Simulation summary

r2SCAN+rVV10 predicts that monoclinic LaNbO4(22-1) grown on rhombohedral RbYS2(0001) has an interfacial work of separation of 0.213 J/m², a shortest interatomic distance across the interface of 2.93 angstrom and an interface dipole potential step ΔV of 0.977 eV.
r2SCAN+rVV10 predicts that Pnma PtSi(100) on I-42m Cu2CdGeTe4(001) (remark: this method failed a lab check: work of separation) has an interfacial work of separation of 1.10 J/m².
r2SCAN+rVV10 predicts that cubic ZnTe(100) grown on trigonal SrMg2As2(10-11) has an interfacial work of separation of 0.713 J/m², a shortest interatomic distance across the interface of 2.42 angstrom and an interface dipole potential step ΔV of 1.23 eV.
r2SCAN+rVV10 predicts that hexagonal HfB2(10-11) grown on cubic InSb(110) (remark: this method failed a lab check: work of separation) has an interfacial work of separation of 1.59 J/m².